Calculated properties

vdW-DF gives Ba2Sc2Ag2S4TeSe [#38] (remark: doubtful: it includes the strain energy of another functional's geometry) a formation enthalpy of -1.6 eV atom⁻¹.
DFT (PBEsol) gives NaLa2AgTe4 [#10] an incompressibility of 40 GPa.
r2SCAN+D3(BJ)-ATM predicts that MgGa2HfO6 [#146] has an orientationally averaged electronic relative permittivity ε_r,∞ of 3.936, a n_∞ (orientational average) of 1.984 and a birefringence Δn (n_e − n_o) of -0.044.
WC predicts that YPdP [#194] (remark: without LO-TO splitting) has a top zone-centre optical mode of 329 cm^-1.
DFT (PBEsol) predicts that FeCo3Pd2 [#10] (remark: without LO-TO splitting) has a top zone-centre optical mode of 282 cm^-1.
DD-r2SCANH gives NaRb2TlF6 [#148] (biaxially strained by -1.5% in the (0001) plane) a theoretical smallest direct gap of 9.009 eV.
DFT-LDA predicts that Ti2Ge [#139] has an average DOS within approximately ±0.2 eV of the Fermi level of 0.693 states/eV per atom and an average electron speed at the Fermi level of 2.233 10⁵ m/s.
DFT (PBEsol) predicts that Ti2NbPd [Fm-3m] (remark: doubtful: two programs disagree under PBEsol) has an EPC constant λ of 0.702.
HSE06 hybrid DFT gives BaB2SnO6 [#148] ((0001) in-plane biaxial strain of -1.5%, no out-of-plane cell relaxation) a theoretical smallest direct gap of 6.273 eV.
SevenNet-l3i5 (machine-learned potential) predicts that KBiF4 [#123] has an incompressibility of 53 GPa.
HSE06 hybrid DFT predicts that SrSc2HfO6 [#146] has an average volume per atom of 13 Å³/atom.
HSE03 gives YRu [#194] an incompressibility of 106 GPa.
r2SCAN meta-GGA gives La2YTl3S3TeSe2 [#1] an orientationally averaged electronic relative permittivity ε_r,∞ of 6.943 and a n_∞ (orientational average) of 2.635.
DFT-LDA predicts that ordered Zn0.5Hg0.5S [#156] has an incompressibility of 72 GPa.
r2SCAN meta-GGA gives Cs3Ag2Cl2Br3 [#139] (uniaxial strain ε = +2% along [110]) an average strain perpendicular to the loading direction of -0.427 %.
r2SCAN meta-GGA predicts that K2YBiSe2S2 [#10] has an orientationally averaged electronic relative permittivity ε_r,∞ of 5.874 and a n_∞ (orientational average) of 2.424.